Computed values

formula	case	functional	remark	Bader charge of the reacting O atom at the transition state [e]	Bader charge of the reacting W atom at the transition state [e]	Bader charge of the reacting C atom at the transition state [e]
amorphous SiO$_{2}$ surface with an OH density of 4.1 nm⁻²	reaction W(CO)6 → W(CO)5* + CO, simulation cell cross-section 1.45 nm²	r²SCAN+rVV10	one patch of a glass that a learned potential made; the slab has a lower form	-1.48	1.64	1.16